Computed values

Compound & Case & Functional & Average dynamical charge of Sc, Born (transverse) [e] & Average dynamical charge of Zr, Born (transverse) [e] & Average dynamical charge of O, Born (transverse) [e] \\
\hline
tetragonal P42/nmc ZrO2 with Sc substituting 12.5% of the cation sites and charge-compensating vacancies on 3.12% of the O sites & lattice-matched to the polar phase's (111) plane under 0% biaxial strain, own minimum-energy orientation, cation disorder from a single Zr28Sc4O62 SQS & r2SCAN+rVV10 & 3.96 & 5.40 & -2.69 \\